r2SCAN run on ZrV4Mo (F-43m) finished: bulk modulus = 183 GPa
r2SCAN shifted to the HSE06 gap run on Al2VO4(OH)3 (C2/m) finished: refractive index at 589 nm (at 26° from c) = 1.75, refractive index at 589 nm (along b) = 1.77, refractive index at 589 nm (at 49° from a) = 1.79
r2SCAN+rVV10 shifted to the HSE06 gap run on KCuCl4 (P21/c) finished: computed onset above band gap = 0.07 eV, onset of direct absorption at 10 per μm = 2.12 eV, direct absorption at 589 nm = 8.1 per μm, efficiency of an ideal solar cell 0.5 μm thick by direct absorption = 21.9 %
r2SCAN+rVV10 run on Sn4GeTe4Se (R3m) finished: electron mass (in the ab plane) = 0.26 m_e, electron mass (along c) = 0.15 m_e
r2SCAN run on Ti2ZnIn (I4/mmm) finished: net moment = 0.00 μB per atom
r2SCAN+U run on BiNi2ScO6 (R3) finished: energy above hull = 7 meV/atom, density = 6.83 g/cm³, formation energy with spin-orbit coupling = -1.792 eV/atom
r2SCAN+rVV10 run on Nd(NO3)3·6H2O (P-1) finished: mean Bader charge (N) = 0.89 e, mean Bader charge (H) = 0.64 e, mean Bader charge (Nd) = 2.35 e, mean Bader charge (O) = -0.85 e
r2SCAN+U run on Na3Ba2UO6 (C2/m) finished: site moments (U) = 0.90 μB